Task: estimate the DFT (r2SCAN) result for ScCuOS [No. 129].
Answer: hole mass (in the ab plane) 0.82 m_e and hole mass (along c) 2.9 m_e

Q: What does r²SCAN+rVV10 give for KNpPuCl6 [P-31c]?
A: The hole mass (in the ab plane) is 35 m_e.

Task: estimate the r²SCAN+U result for InCrUO6 [P-31c].
Answer: hole mass (in the ab plane) 5.4 m_e and hole mass (along c) 4.5 m_e

Task: estimate the r²SCAN+U result for SnIn2NiO6 [No. 146].
Answer: hole mass (in the ab plane) 6.8 m_e and hole mass (along c) 21 m_e

Q: What does r²SCAN+rVV10 give for Na2TlIrCl8 [P2/m]?
A: The hole mass (at 7° from c) is 2.0 m_e and the hole mass (at 7° from the normal to the bc plane) is 7.0 m_e.

Q: What does r²SCAN+rVV10 give for C12H6F4 [No. 2]?
A: The hole mass (at 4° from a) is 2.2 m_e and the hole mass (at 22° from the normal to the ac plane) is 22 m_e.

Q: What does DFT (r2SCAN) give for WZn2AgO6 [No. 12]?
A: The hole mass (at 24° from the normal to the ab plane) is 6.1 m_e, the hole mass (at 4° from [10−1]) is 9.4 m_e and the hole mass (along b) is 11 m_e.

Task: estimate the DFT (r2SCAN) result for RbPrHP3O10 [P-1].
Answer: hole mass (at 6° from a) 4.7 m_e, hole mass (at 13° from the normal to the ab plane) 9.3 m_e and hole mass (at 6° from the normal to the ac plane) 26 m_e

Q: What does DFT (r2SCAN) give for AlLi5S4 [No. 59]?
A: The hole mass (along a) is 0.65 m_e, the hole mass (along c) is 3.0 m_e and the hole mass (along b) is 7.7 m_e.

Q: What does r²SCAN+rVV10 give for K2NaI3 [Immm]?
A: The hole mass (along a) is 1.5 m_e, the hole mass (along b) is 2.4 m_e and the hole mass (along c) is 3.2 m_e.

Q: What does r²SCAN+U give for Y-type hexaferrite Fe6ZnBaO11?
A: The hole mass (in the ab plane) is 3.1 m_e.

Task: estimate the r²SCAN+rVV10 result for Ba2TaAs3 [Cmce].
Answer: hole mass (along a) 0.12 m_e, hole mass (along c) 0.55 m_e and hole mass (along b) 6.5 m_e